DFT results

| Compound | Symmetry | Case | Method | Result |
|---|---|---|---|---|
| MgMn5Se6 | P-62m | - | v2-sregTM | net moment 2.08 μB per atom |
| Cu₄GaPt (112̄0) surface | P3̄m1 | 6.2-Å-thick slab | r2SCAN meta-GGA | work function 4.86 eV |
| O₇Ti₂V₂ (010) surface | C2/m | 8.6-Å-thick slab | r²SCAN+D3(BJ)-ATM | work function 4.75 eV |
| SSe₅Zr₃ | P31m | 2D sheet, 2-layer stack | DFT-LDA | electron affinity 5.47 eV |